Computed values

Calculations on K$_2$CuAuF$_6$ [I4/mmm] with r²SCAN (remark: doubtful: the result may have an error that comes from the set-up or the analysis) yield a reflectance at 589 nm of 23.00 %.